Calculated properties

Q: What does DFT-PBEsol give for rhombohedral ordered Ga₀.₄Al₀.₆As in R3m, #160?
A: The energy of formation is -0.4 eV per atom.

Task: estimate the DFT-r2SCAN result for hexagonal AlAuNb in P6₃/mmc, #194.
Answer: resistivity at 300 K 63 μΩ cm